DFT results

the aqueous cleavage of the Si-Si bond of Si(OH)3-SiF3 (a cluster model of silicon) by OH⁻, 3 further explicit waters, etchant at 1 mol/L, associative path / ωB97M-V/SMD//B3LYP-D4 (remark: this method missed its lab check) / electronic energy of the reactant complex relative to the isolated reactants -110.0 kJ mol⁻¹ / ΔE_elec of TS1 (Si–O formation, 2 H transfers) vs. separated reactants -57.8 kJ mol⁻¹ / electronic energy of intermediate 1 (adduct) referenced to the infinitely separated reactants -122.4 kJ mol⁻¹ / Eel(TS2, Si–Si breaking) − Eel(separated reactants) -105.0 kJ mol⁻¹ / electronic energy of the second intermediate (bond cleaved, new group on the central atom) relative to the separated reactants -162.6 kJ mol⁻¹ / E_rel of TS3 (2 H transfers, electronic energy, zero at isolated reactants) -83.8 kJ mol⁻¹
the aqueous cleavage of the Si-N bond of Si(OH)3-NHSiH3 (a cluster model of silicon nitride) by OH⁻, 6 further explicit waters, etchant at 1 mol/L, associative path / ωB97M-V/SMD//B3LYP-D4 (remark: this method missed its lab check) / electronic energy of the reactant complex relative to the isolated reactants -87.2 kJ mol⁻¹ / ΔE_elec of TS1 (Si–O formation, 2 H transfers) vs. separated reactants -25.7 kJ mol⁻¹ / electronic energy of intermediate 1 (adduct) referenced to the infinitely separated reactants -65.1 kJ mol⁻¹ / ΔE(TS2, 2 H transfers) relative to separated reactants -24.8 kJ mol⁻¹ / electronic energy ΔE of intermediate 2 (adduct) referenced to the free reactants -59.9 kJ mol⁻¹ / electronic energy ΔE of the third TS (rupture of the Si–N bond) measured from the isolated reactants -57.6 kJ mol⁻¹
attack of aqueous HF₂⁻ that breaks the Si–Si bond of the Si cluster model SiH₃-SiH₃, no further explicit waters, etchant at 1 mol/L, associative path / ωB97M-V/SMD//B3LYP-D4 (remark: this method missed its lab check; with so few waters the separated reactants lie too high, so the etchant seems too reactive) / electronic energy of the reactant complex relative to the isolated reactants -9.5 kJ mol⁻¹ / electronic energy of transition state 1 (silicon–fluorine bond formation) referenced to the infinitely separated reactants 28.8 kJ mol⁻¹ / relative electronic energy of the adduct intermediate (separated reactants set to zero) 12.5 kJ mol⁻¹ / ZPE-uncorrected electronic energy of TS2 relative to separated reactants, Si-Si breaking plus H transfer 35.9 kJ mol⁻¹ / electronic energy of the post-reactive complex measured from the reactants at infinite separation -131.9 kJ mol⁻¹
aqueous cleavage of the Si-N bond of Si(OSi(OH)3)(OH)2-NHSiH3 (a cluster model of nitride with silica on it) by HF with HCl, 3 further explicit waters, etchant at 1 mol/L, its parts already together, associative path / ωB97M-V/SMD//B3LYP-D4 (remark: this method missed its lab check) / electronic energy of the reactant complex relative to the isolated reactants -80.2 kJ mol⁻¹ / ΔE_elec of TS1 (Si–F formation, H transfer) vs. separated reactants -73.6 kJ mol⁻¹ / relative electronic energy of the adduct intermediate (separated reactants set to zero) -127.1 kJ mol⁻¹ / Eel(TS2, Si–N cleavage) − Eel(separated reactants) -99.7 kJ mol⁻¹ / electronic energy of the post-reactive complex measured from the reactants at infinite separation -162.4 kJ mol⁻¹
aqueous cleavage of the Ge-O bond of GeH2(GeH3)-OH (a cluster model of germanium) by OH⁻, 3 further explicit waters, etchant at 1 mol/L, associative path / ωB97M-V/SMD//B3LYP-D4 (remark: this method missed its lab check) / electronic energy of the reactant complex relative to the isolated reactants -44.7 kJ mol⁻¹ / ΔE_elec of TS1 (Ge–O formation, H transfer) vs. separated reactants -16.2 kJ mol⁻¹ / relative electronic energy of the adduct intermediate (separated reactants set to zero) -39.1 kJ mol⁻¹ / relative electronic energy of transition state 2 (Ge-O scission and H transfer, separated reactants as zero) -17.4 kJ mol⁻¹ / electronic energy of the post-reactive complex measured from the reactants at infinite separation -44.7 kJ mol⁻¹
OH⁻ + N(CH₃)₄⁺ cleavage of Si(OH)₃-H at its Si-H bond in water, 3 further explicit waters, etchant at 1 mol/L, its parts already together, associative path / ωB97M-V/SMD//B3LYP-D4 (remark: this method missed its lab check) / electronic energy of the reactant complex relative to the isolated reactants -89.2 kJ mol⁻¹ / electronic energy of transition state 1 (silicon–oxygen bond formation) referenced to the infinitely separated reactants -40.7 kJ mol⁻¹ / relative electronic energy of the adduct intermediate (separated reactants set to zero) -75.9 kJ mol⁻¹ / E_elec of the Si–H cleavage/H-transfer transition state TS2 relative to the sum of the isolated reactant energies -28.4 kJ mol⁻¹ / electronic energy of the post-reactive complex measured from the reactants at infinite separation -142.9 kJ mol⁻¹
wet-etch step in which H₃PO₄ in water breaks the Zr-O bond of the ZrO₂ cluster model Zr(OH)₃-OZr(OH)₃, 1 further explicit water, etchant at 1 mol/L, a path on which the metal first binds the new group / ωB97M-V/SMD//B3LYP-D4 (remark: this method missed its lab check; includes the metal's uptake of water; the metal may hold too few waters; forms with a further bridge, which can be much lower, were left out) / electronic energy of the reactant complex relative to the isolated reactants -117.9 kJ mol⁻¹ / electronic energy of transition state 1 (zirconium–oxygen bond formation) referenced to the infinitely separated reactants -116.4 kJ mol⁻¹ / ΔE_elec of Int1 (incoming non-aqua ligand coordinated to the metal, bond not yet cleaved) relative to infinitely separated reactants -168.8 kJ mol⁻¹ / electronic energy of TS2 (H transfer) relative to the separated reactants -139.7 kJ mol⁻¹ / IM2 electronic energy vs. isolated reactants (non-water ligand added to metal, target bond unbroken) -159.9 kJ mol⁻¹ / electronic energy of the third transition state (formation of the Zr–O bond) with respect to the isolated reactants -147.2 kJ mol⁻¹
the aqueous cleavage of the Si-Si bond of SiH(SiH3)2-SiH3 (a cluster model of silicon) by F⁻, 3 further explicit waters, etchant at 1 mol/L, associative path / ωB97M-V/SMD//B3LYP-D4 (remark: this method missed its lab check) / electronic energy of the reactant complex relative to the isolated reactants -33.0 kJ mol⁻¹ / electronic energy of intermediate 1 (adduct) referenced to the infinitely separated reactants -5.7 kJ mol⁻¹ / electronic energy of the second intermediate (bond cleaved, new group on the central atom) relative to the separated reactants 43.5 kJ mol⁻¹ / electronic energy of the third TS with respect to the isolated reactants, Si-O bond forming coupled with H transfer 59.1 kJ mol⁻¹ / electronic energy of the post-reactive complex measured from the reactants at infinite separation -71.2 kJ mol⁻¹
the aqueous oxidation of the Si-Si bond of SiF3-SiH2PH2 (a cluster model of phosphorus-doped silicon) by peracetic acid, 3 further explicit waters, etchant at 1 mol/L, multistep oxidation / ωB97M-V/SMD//B3LYP-D4 (remark: this method missed its lab check) / electronic energy of the reactant complex relative to the isolated reactants -28.0 kJ mol⁻¹ / ΔE_elec of TS1 (Si–O formation, H transfer) vs. separated reactants -15.1 kJ mol⁻¹ / relative electronic energy of the adduct intermediate (separated reactants set to zero) -36.3 kJ mol⁻¹ / electronic energy of the second transition state relative to the separated reactants (2 Si-O bonds form, Si-Si breaks and O-O breaks) -5.9 kJ/mol / electronic energy of the post-reactive complex measured from the reactants at infinite separation -590.7 kJ mol⁻¹
the aqueous cleavage of the Si-O bond of Si(OSiH3)(OH)2-OSiH3 (a cluster model of SiO2) by H3PO4, 2 further explicit waters, etchant at 1 mol/L, associative path / ωB97M-V/SMD//B3LYP-D4 (remark: this method missed its lab check) / electronic energy of the reactant complex relative to the isolated reactants -42.8 kJ mol⁻¹ / electronic energy of transition state 1 (silicon–oxygen bond formation) referenced to the infinitely separated reactants -21.8 kJ mol⁻¹ / electronic energy of intermediate 1 (adduct) referenced to the infinitely separated reactants -25.3 kJ mol⁻¹ / electronic energy of TS2 (H transfer) relative to the separated reactants 1.1 kJ mol⁻¹ / electronic energy ΔE of intermediate 2 (adduct) referenced to the free reactants -7.9 kJ mol⁻¹ / electronic energy ΔE of the third TS (rupture of the Si–O bond) measured from the isolated reactants -2.4 kJ mol⁻¹
the aqueous cleavage of the Si-O bond of Si(OH)F2-OSiH3 (a cluster model of SiO2) by HF, no further explicit waters, etchant at 1 mol/L, associative path / ωB97M-V/SMD//B3LYP-D4 (remark: this method missed its lab check) / electronic energy of the reactant complex relative to the isolated reactants -21.3 kJ mol⁻¹ / ΔE_elec of TS1 (Si–F formation, H transfer) vs. separated reactants 59.0 kJ mol⁻¹ / electronic energy of intermediate 1 (adduct) referenced to the infinitely separated reactants -41.0 kJ mol⁻¹ / electronic energy of TS2 (H transfer) relative to the separated reactants 59.6 kJ mol⁻¹ / electronic energy ΔE of intermediate 2 (adduct) referenced to the free reactants -29.3 kJ mol⁻¹ / electronic energy ΔE of the third TS (rupture of the Si–O bond) measured from the isolated reactants -21.7 kJ mol⁻¹
aqueous oxidation of the Si-H bond of SiH2(CH3)-H (a cluster model of hydrogen-rich SiC or SiCO) by HO2⁻, 3 further explicit waters, etchant at 1 mol/L, multistep oxidation / ωB97M-V/SMD//B3LYP-D4 (remark: this method missed its lab check) / electronic energy of the reactant complex relative to the isolated reactants -15.5 kJ mol⁻¹ / electronic energy of transition state 1 (silicon–oxygen bond formation) referenced to the infinitely separated reactants -12.3 kJ mol⁻¹ / relative electronic energy of the adduct intermediate (separated reactants set to zero) -19.4 kJ mol⁻¹ / ΔE(TS2) relative to separated reactants, H-O formation with Si-H and O-O cleavage and H transfer 40.0 kJ mol⁻¹ / electronic energy of the post-reactive complex measured from the reactants at infinite separation -476.3 kJ mol⁻¹